Simulation summary

Q: What does DFT (r2SCAN) give for La3Au/a-HfO2 (remark: a learned potential made the glass)?
A: The Φm,vac (separated metal slab) is 2.67 eV.

Task: estimate the r2SCAN+rVV10 result for a triclinic HfZrO4(001) [baddeleyite (001)]/cubic Cu3NbS4(110) stack.
Answer: shortest interatomic distance across the interface 1.89 Å

Task: estimate the HSE06 + spin-orbit coupling result for InGaAs (In content 50%)/InAlP (In content 75%) on a (001) In0.25Al0.75As substrate.
Answer: conduction band offset Ec(In0.75Al0.25P) − Ec(In0.5Ga0.5As) 0.583 eV, valence band offset Ev(In0.5Ga0.5As) − Ev(In0.75Al0.25P) 0.657 eV, calculated Eg(In0.5Ga0.5As) 0.727 eV and calculated Eg(In0.75Al0.25P) 1.97 eV

Task: estimate the r2SCAN+rVV10 result for Y5C2Te3 [P-6m2].
Answer: bulk modulus B 88 GPa